First-principles data

TiMoSe2Te2 (space group P-6m2) by PBE+D3(BJ) -> volume 22 Å³ per atom
Na₂InPb (space group F4̄3m, #216) by r2SCAN -> volume 27 Å³ per atom